Calculated properties

* WMoIrCo2Cu3 [Pm, No. 6]: r²SCAN volume 12.6 Å³ per atom
* Ti8C5 [R-3m], neutral C vacancy (site 3 of 3), 26-atom cell, C-rich: r²SCAN (remark: doubtful: it includes the strain energy of another functional's geometry) defect formation energy 2.32 eV
* SnSiGe2 [P3m1], neutral Ge vacancy (site 2 of 6), 36-atom cell: LDA (remark: doubtful) cell spin magnetic moment 0.398 μ_B, maximum local spin moment 0.078 μ_B
* VWN2 [Pmm2, No. 25], Mo_W, site fraction 1/8: PBE electronic density of states near the Fermi level (within about 0.4 eV) 0.445 states/eV per atom
* Sn2Si3 [Cm, No. 8], Sn_Si (q = 0) (site 6 of 6), 30-atom supercell: PBEsol average displacement of first-nearest-neighbor atoms away from the defect site 0.171 Å, largest host-atom relaxation distance 0.175 Å
* zinc-blende InSb [F-43m, No. 216], V_In (q = 0), supercell of 32 atoms, under antimony-rich conditions: PET-OMat-S (machine-learned potential) defect formation energy 1.92 eV
* AgZn2 [P63/mmc]: LDA (remark: doubtful) electronic density of states near the Fermi level (within about 0.4 eV) 0.183 states/eV per atom
* CoNiSi4 [P4/mmm, No. 123], In_Si, 1-in-16 doping, with -1% equibiaxial strain parallel to (001): PBEsol substitution energy E_sub 1.93 eV